Simulation summary

K3InP2 in Ibam was studied in r2SCAN+rVV10, where its band centre from the valence band top (filled shells, P 3p) equals -1.06 eV. CaAgIn2Br5 in Cmc21 was studied in r2SCAN+rVV10, where its band centre from the valence band top (filled shells, Br 4p) equals -2.98 eV. Within r2SCAN+rVV10, BaAl2Te4 in I4/m is found to have a band centre from the valence band top (filled shells, Te 5p) of -1.77 eV. TlH₂SCl in #51 was studied in r2SCAN+rVV10, where its band centre from the valence band top (filled shells, S 3p) equals -3.24 eV, its electrons per atom (filled shells, Cl 3p) equals 5.5 and its band centre from the valence band top (filled shells, Cl 3p) equals -1.90 eV. BaAs₂S₄ in #1 was studied in r2SCAN+rVV10, where its band centre from the valence band top (filled shells, S 3p) equals -2.29 eV. Within r2SCAN+rVV10, SnMgBaAs₂ in #36 is found to have a band centre from the valence band top (filled shells, As 4s) of -10.20 eV, an electrons per atom (filled shells, As 4p) of 4.5 and a band centre from the valence band top (filled shells, As 4p) of -2.01 eV. CsAgScCl5 in C2/c was studied in r2SCAN+rVV10, where its band centre from the valence band top (filled shells, Cl 3p) equals -2.27 eV. SnRbCsTe₂Se in #12 was studied in r2SCAN+rVV10, where its band centre from the valence band top (filled shells, Se 4p) equals -1.28 eV. Within r2SCAN+rVV10, GeNb₂Te₄ in #14 is found to have a band centre from the valence band top (filled shells, Te 5s) of -11.53 eV, an electrons per atom (filled shells, Te 5p) of 4.1 and a band centre from the valence band top (filled shells, Te 5p) of -3.24 eV. Within r2SCAN, In₅CuS₈ in #216 is found to have a band centre from the valence band top (filled shells, S 3p) of -2.98 eV. SnLiRbS₂ in #12 was studied in r2SCAN+rVV10, where its band centre from the valence band top (filled shells, S 3p) equals -2.02 eV. Within r2SCAN+rVV10, Cs3Mg2PaS6 in C2/m is found to have a band centre from the valence band top (filled shells, S 3p) of -1.24 eV. RhTl₂RbBr₆ in #14 was studied in r2SCAN+rVV10, where its band centre from the valence band top (filled shells, Rh 4d) equals -2.09 eV, its electrons per atom (filled shells, Br 4p) equals 5.3 and its band centre from the valence band top (filled shells, Br 4p) equals -2.20 eV. Sn₂BaTl₂S₄ in #12 was studied in r2SCAN+rVV10, where its band centre from the valence band top (filled shells, Sn 5s) equals -6.85 eV, its electrons per atom (filled shells, Sn 5p) equals 2.0, its electrons per atom (filled shells, S 3p) equals 4.8 and its band centre from the valence band top (filled shells, S 3p) equals -2.95 eV. Within r2SCAN+rVV10, MnSn2Te3 in Pnma is found to have a band centre from the valence band top (filled shells, Te 5s) of -11.42 eV, an electrons per atom (filled shells, Te 5p) of 4.5 and a band centre from the valence band top (filled shells, Te 5p) of -2.82 eV. K2NaSbCl6 in P21/c was studied in r2SCAN+rVV10, where its band centre from the valence band top (filled shells, Cl 3p) equals -2.10 eV. NpAgRbSe₃ in #63 was studied in r2SCAN+rVV10, where its band centre from the valence band top (filled shells, Np 5f) equals -0.81 eV, its electrons per atom (filled shells, Se 4p) equals 4.6 and its band centre from the valence band top (filled shells, Se 4p) equals -2.01 eV. LaAgSnSe3 in P21/m was studied in r2SCAN+rVV10, where its band centre from the valence band top (filled shells, Sn 5s) equals -5.52 eV, its electrons per atom (filled shells, Sn 5p) equals 1.7, its electrons per atom (filled shells, Se 4p) equals 4.6 and its band centre from the valence band top (filled shells, Se 4p) equals -2.62 eV. Fe₂SrTlBr₈ in #1 was studied in r2SCAN+U+rVV10, where its band centre from the valence band top (filled shells, Br 4p) equals -2.32 eV. Sn₇Cu₄S₁₆ in #160 was studied in r2SCAN, where its band centre from the valence band top (filled shells, S 3p) equals -3.76 eV. LuKCs₂Sb₂ in #72 was studied in r2SCAN+rVV10, where its band centre from the valence band top (filled shells, Lu 4f) equals -4.85 eV, its electrons per atom (filled shells, Sb 5s) equals 1.7, its band centre from the valence band top (filled shells, Sb 5s) equals -7.85 eV, its electrons per atom (filled shells, Sb 5p) equals 4.4 and its band centre from the valence band top (filled shells, Sb 5p) equals -0.95 eV. Cs2NbTeS2 in C2/m was studied in r2SCAN+rVV10, where its band centre from the valence band top (filled shells, Te 5p) equals -1.68 eV, its electrons per atom (filled shells, S 3p) equals 4.7 and its band centre from the valence band top (filled shells, S 3p) equals -3.01 eV. Sn₂Sr₃As₄ in #14 was studied in r2SCAN+rVV10, where its band centre from the valence band top (filled shells, As 4p) equals -1.80 eV. GaNaCs₂P₂ in #72 was studied in r2SCAN+rVV10, where its band centre from the valence band top (filled shells, P 3p) equals -1.34 eV. MnPb₂BaBr₈ in #10 was studied in r2SCAN+U+rVV10, where its band centre from the valence band top (filled shells, Mn 3d) equals -3.34 eV, its electrons per atom (filled shells, Br 4p) equals 5.6 and its band centre from the valence band top (filled shells, Br 4p) equals -1.75 eV. Within r2SCAN+rVV10, BaBe2SnCl8 in R-3 is found to have a band centre from the valence band top (filled shells, Cl 3p) of -2.38 eV. livingstonite HgSb₄S₈ was studied in r2SCAN+rVV10, where its band centre from the valence band top (filled shells, S 3p) equals -2.94 eV. Within r2SCAN+rVV10, CdAg₂SiSe₄ in #121 is found to have a band centre from the valence band top (filled shells, Se 4p) of -3.01 eV. C₈H₆ClI in #1 was studied in r2SCAN+rVV10, where its band centre from the valence band top (filled shells, Cl 3p) equals -3.49 eV. Within r2SCAN+rVV10, ThAuNaSe₃ in #63 is found to have a band centre from the valence band top (filled shells, Se 4p) of -2.38 eV. HoSm₂Tl₃Te₆ in #12 was studied in r2SCAN+rVV10, where its band centre from the valence band top (filled shells, Te 5s) equals -11.23 eV, its electrons per atom (filled shells, Te 5p) equals 4.5 and its band centre from the valence band top (filled shells, Te 5p) equals -2.70 eV. Within r2SCAN+rVV10, LuSeI in Pmmn is found to have a band centre from the valence band top (filled shells, I 5p) of -1.68 eV.